Computed values

PBEsol predicts that a (11-22) slab of Ca5Sb3 (space group P6_3/mcm) has an electron work function of 3.13 eV.

r²SCAN predicts that a (121) slab of CuCoLa3 (space group P-1) (spin-paired calculation) has an electron work function of 2.85 eV.

r²SCAN predicts that a (11-1) slab of Ta2ZrC2 (space group C2/c) has an electron work function of 3.24 eV.

r²SCAN predicts that a (100) slab of PdMgCa (space group Pnma) has an electron work function of 2.66 eV.

r²SCAN gives a (110) slab of SnHg2Th (space group P4/mmm) an electron work function of 3.81 eV.

Experimentally, YSi2 (phase not stated) has a work function of 3 eV. r²SCAN predicts that a (107) slab of ThSi2-type yttrium disilicide has an electron work function of 3.89 eV.

r²SCAN gives a (10-11) slab of Al5Ag2 (space group R-3m) an electron work function of 4.28 eV.

r²SCAN gives the (100) surface of Fe5Co6Ge (space group Immm) an electron work function of 4.86 eV.